Simulation summary

| Crystal | Space group | Theory | Result |
|---|---|---|---|
| HfNiAs | R3m | r2SCAN | calculated density 11.05 g/cm^3; decomposition energy (negative if stable) 42 meV/atom; E_coh 5.48 eV atom⁻¹; density of states at the Fermi energy 0.44 per eV per atom |
| tetragonal Ta₄V₂Ni₁₆Ge₇ | I4/mmm, no. 139 | r2SCAN | calculated density 10.43 g/cm^3; E_coh 5.26 eV atom⁻¹; density of states at the Fermi energy 0.567 per eV per atom |
| monoclinic Sm₂MnRhO₆ | P2₁/c, no. 14 | r2SCAN+U | calculated density 7.83 g/cm^3; decomposition energy (negative if stable) 16 meV/atom |
| tetragonal Nb₅Tl₂Te₂ | I4/mmm, no. 139 | r2SCAN+rVV10 | calculated density 9.18 g/cm^3; decomposition energy (negative if stable) 49 meV/atom; E_coh 5.03 eV atom⁻¹; density of states at the Fermi energy 0.96 per eV per atom |